DFT results

Mg6RhAg5 [Immm, No. 71] / r²SCAN / volume 17.4 Å³ per atom
NbSi [P2_12_12_1, No. 19] / r²SCAN / volume 15.7 Å³ per atom